Computed values

## CH₄ on a Ge(100)-(2×1) slab whose dimer atoms each carry one H, intact molecule, surface coverage 0.78 nm^-2
rev-vdW-DF2//r2SCAN+rVV10 results
remark: not checked against measurements
E_ads (negative for stable adsorption): -0.12 eV

## CH₃CHO on the Al/Co-terminated (110) surface of CoAl
RPBE//rev-vdW-DF2 results
remark: the same calculation in rev-vdW-DF2 missed its lab check
adsorption energy (negative values indicate binding): -0.50 eV
E_f [CH₄(g)/H₂O(g)/H₂(g) reference]: 2.21 eV

## MoI₃ adsorbed on the Mo (110) facet
RPBE//rev-vdW-DF2 results
remark: the same calculation in rev-vdW-DF2 missed its lab check; a bond is so stretched that an adsorbate may be little more than its pieces; some starts fell apart, so it may be short-lived
adsorption energy (negative values indicate binding): -5.00 eV
formation energy relative to Mo(s), HI(g) and H₂(g): -4.65 eV

## atomic H adsorbed on fluorinated α-Al2O3(0001), with 15.3 bridging F per nm², coverage of 0.73 nm⁻²
HSE06-D3//r2SCAN+rVV10 results
remark: not checked against measurements
E_ads (negative for stable adsorption): -0.03 eV
adsorption energy with respect to 1/2 H₂(g): 2.23 eV